First-principles data

Compound, Symmetry, Case, Functional, Remark, Result
OsTlO₃, R3̄, -, DFT (r2SCAN), -, unit cell dimension a 5.349 Å; lattice parameter c 20.44 Å
Sr₃Pt₄Ga₇, P1̄, -, DFT (r2SCAN), -, unit cell dimension a 4.369 Å; b lattice parameter 8.368 Å; lattice parameter c 8.630 Å
SrGa₂Al, Pnma, "Sn_Al defect, 1 in 8", DFT (r2SCAN), -, unit cell dimension a 7.585 Å; b lattice parameter 4.225 Å; lattice parameter c 11.52 Å; mean dopant–neighbour distance over the 5 closest atoms 2.792 Å; lattice volume change on a per-atom basis 1.114 %
CdSn₄Se₅, I4/m, -, hybrid DFT (HSE06), -, unit cell dimension a 9.423 Å; lattice parameter c 5.995 Å; density 6.128 g/cm^3; mean nearest-neighbor separation 2.873 Å; shortest nearest-neighbor distance 2.847 Å
PtPd₁₄Bi, Amm2, -, DFT (r2SCAN), -, unit cell dimension a 9.131 Å; b lattice parameter 5.666 Å; lattice parameter c 9.593 Å
GeAsSe, -, "P_As defect in a sheet, 1 in 12", DFT (r2SCAN), -, unit cell dimension a 3.842 Å; b lattice parameter 6.915 Å; vertical height h between the lowest and highest atoms 3.497 Å; mean dopant–neighbour distance over the 3 closest atoms 2.365 Å; per-atom area change ΔA/A0 -0.489 %
thortveitite-type Sc2Ge2O7, C2/m, "Sn substituting for Sc, 1 in 6", hybrid DFT (HSE06), -, unit cell dimension a 6.625 Å; b lattice parameter 8.733 Å; lattice parameter c 4.909 Å; mean dopant–neighbour distance over the 6 closest atoms 2.271 Å; lattice volume change on a per-atom basis 1.188 %
Ni₆Au₂Cu₂In₅, P3m1, "Fe_Ni defect (site 2 of 6), 1 in 18", DFT (r2SCAN), -, unit cell dimension a 4.216 Å; lattice parameter c 15.74 Å; mean dopant–neighbour distance over the 11 closest atoms 2.620 Å; lattice volume change on a per-atom basis 0.552 %
In4Ga2As3Sb3, P3m1, -, DFT (r2SCAN), -, unit cell dimension a 4.382 Å; lattice parameter c 21.58 Å
ScGeO, P4/nmm, -, DFT (r2SCAN), -, unit cell dimension a 3.710 Å; lattice parameter c 6.814 Å; density 4.731 g/cm^3; mean nearest-neighbor separation 2.266 Å; shortest nearest-neighbor distance 2.087 Å
Ca3Mg2Cu2As4, P-3m1, "Bi substituting for Ca (9-fold site), 1 in 9", DFT (r2SCAN), -, unit cell dimension a 4.225 Å; lattice parameter c 15.29 Å; mean dopant–neighbour distance over the 9 closest atoms 3.099 Å; lattice volume change on a per-atom basis 0.988 %
A15 Nb3Pt, Pm-3n, "Ru substituting for Pt, 12.5% Ru", DFT (r2SCAN), -, unit cell dimension a 5.168 Å; mean dopant–neighbour distance over the 12 closest atoms 2.866 Å; lattice volume change on a per-atom basis -0.168 %
In₄Ga₃Sb₇, I4̄m2, -, DFT (r2SCAN), -, unit cell dimension a 4.507 Å; lattice parameter c 44.69 Å
ordered Ba₀.₅Sr₀.₅Mg₂, F4̄3m, -, DFT (r2SCAN), -, unit cell dimension a 9.232 Å
YMnSi, Pnma, -, DFT (r2SCAN), -, unit cell dimension a 6.984 Å; b lattice parameter 4.123 Å; lattice parameter c 8.001 Å
Hf2VRh5, Pbam, "Ti substituting for Hf, 1 in 8", DFT (r2SCAN), -, unit cell dimension a 5.482 Å; b lattice parameter 10.68 Å; lattice parameter c 4.124 Å; mean dopant–neighbour distance over the 12 closest atoms 2.769 Å; lattice volume change on a per-atom basis -0.912 %
Cs₂BrClF₂, I4mm, -, DFT (r2SCAN), -, unit cell dimension a 4.266 Å; lattice parameter c 19.81 Å
La₂PdCuO₆, -, "film, in (112̄0) orientation,, about 8 Å thick", DFT-PBEsol, -, unit cell dimension a 5.437 Å; b lattice parameter 7.829 Å; mean nearest-neighbor separation 2.027 Å; vertical height h between the lowest and highest atoms 7.650 Å
Sc₂BiTe, R3̄m, -, DFT (r2SCAN), -, unit cell dimension a 4.213 Å; lattice parameter c 20.63 Å
Tl₂CdSe₂, Pbam, -, DFT (r2SCAN), doubtful: two programs disagree under PBEsol, unit cell dimension a 6.293 Å
Ti₄C₃N, Pm3̄m, "P_N defect, 1 in 4", DFT (r2SCAN), -, unit cell dimension a 4.358 Å; mean dopant–neighbour distance over the 6 closest atoms 2.309 Å; lattice volume change on a per-atom basis 3.633 %
Rb₂AgAsS₄, P1̄, "P_S defect (site 3 of 4), 1 in 16", hybrid DFT (HSE06), -, unit cell dimension a 6.866 Å; b lattice parameter 7.067 Å; lattice parameter c 11.31 Å; mean dopant–neighbour distance over the 2 closest atoms 2.353 Å; lattice volume change on a per-atom basis 0.288 %
MgCd₂SeTe₂, P1, "Sb_Se defect (next to 2 Cd and 2 Mg), 1 in 6", DFT (r2SCAN), -, unit cell dimension a 4.562 Å; b lattice parameter 9.110 Å; lattice parameter c 10.01 Å; mean dopant–neighbour distance over the 4 closest atoms 2.821 Å; lattice volume change on a per-atom basis 1.277 %
wolframite-type MgMoO4, P2/c, -, hybrid DFT (HSE06), -, unit cell dimension a 4.691 Å; b lattice parameter 5.699 Å; lattice parameter c 4.871 Å; density 4.699 g/cm^3; mean nearest-neighbor separation 1.843 Å; conventional unit-cell parameter β 89.84 °